Calculated properties

Sb$_{2}$SSeI$_{2}$ (space group Pmn2$_{1}$); LDA; effective mass of electrons 0.30 m_e
MgI$_{2}$, sheet, parallel bilayer, I-on-I stacking; PBE+D3(BJ); ionization potential 6.3 eV